Calculated properties

With hybrid DFT (HSE06), we obtain for Ag2WS4 [I-42m] an E_f of -0.36 eV per atom.
Calculations on LuNi4Sn [F-43m] with DFT (r2SCAN) yield a total magnetic moment per atom of 0.00 Bohr magnetons per atom.
Calculations on CsDyZnSe3 [Cmcm] with DFT (r2SCAN) yield an ion-clamped dielectric constant (r²SCAN) of 5.08.
With r²SCAN+rVV10, we obtain for Sb3AsTe6 [P21/m] a mean atomic volume of 33.6 Å³ per atom.
Calculations on TaWSi4 [P4/mmm] with DFT (r2SCAN) yield an E_f of -0.35 eV per atom.
With DFT (r2SCAN), we obtain for Ti4Hg2C3 [P-3m1] a modulus of elasticity in shear of 69 GPa and a Young's modulus of 179 GPa.
With DFT (r2SCAN), we obtain for RuNb8O9 [Pmmm] (remark: the magnetic order is undecided) a maximum magnetic moment on an individual atom of 0.13 μ_B, a magnetization of 0.01 T, a modulus of the electron spin polarization P(EF) of 5 % and a magnetic energy difference ΔE = E_other − EFM (lowest-energy other order) of 2.4 meV per magnetic atom.
Calculations on Pb4Ho3LuO14 [R-3m] with DFT (r2SCAN) yield a mean atomic volume of 13.6 Å³ per atom.